optB88-vdW//rev-vdW-DF2 gives an adlayer of dmbd on Ru(0001) (1.59 nm² cell, dmbd: 2,3-dimethylbutadiene) (remark: not checked against measurements) a mean adsorption energy per adsorbate at 0.6 per nm² (negative values mean binding) of -2.35 eV, a mean adsorption energy per adsorbate at 1.3 per nm² (negative values mean binding) of -2.26 eV, a mean adsorption energy per adsorbate at 1.9 per nm² (negative values mean binding) of -2.20 eV and a mean adsorption energy per adsorbate at 2.5 per nm² (negative values mean binding) of -2.07 eV.
rev-vdW-DF2 gives the CH3* adlayer on hexagonal MoSi2(10-11) (Si termination) (simulation cell of 1.07 nm² in the surface plane) (remark: not checked against measurements) a mean adsorption energy per adsorbate at 0.9 per nm² (negative values mean binding) of -2.48 eV, a mean adsorption energy per adsorbate at 2.8 per nm² (negative values mean binding) of -2.42 eV, a mean adsorption energy per adsorbate at 3.7 per nm² (negative values mean binding) of -2.39 eV and a mean adsorption energy per adsorbate at 5.6 per nm² (negative values mean binding) of -2.34 eV.
r2SCAN+rVV10//rev-vdW-DF2 gives C6H6 adsorbed on Mo(321) (simulation cell of 1.67 nm² in the surface plane) (remark: not checked against measurements; a forced packing, past saturation) a mean adsorption energy per adsorbate at 3.0 per nm² (negative values mean binding) of -2.01 eV.
r2SCAN+rVV10//rev-vdW-DF2 gives an adlayer of CH3 on Rh(211) (1.07 nm² cell) (remark: the surface itself rearranges; at best metastable in rev-vdW-DF2; the slab's lower magnetic state isn't used) a mean adsorption energy per adsorbate at 14.1 per nm² (negative values mean binding) of -1.31 eV.